Computed values

B3LYP-D4/C-PCM with 12 explicit outer waters predicts that [Pb(C₃H₂O₄)(H₂O)₃](aq) (seesaw, singlet, ligand bound by 1 carboxyl O; ligand, in any protonation state: malonate) has an avg. d(Pb–O_carboxyl) of 2.400 Å, an average Pb–O_w bond distance of 2.533 Å, a hydrogen-bond number N_HB (donor: solute, acceptor: outer waters) of 4 and a total number of HBs accepted from the outer solvating waters of 7.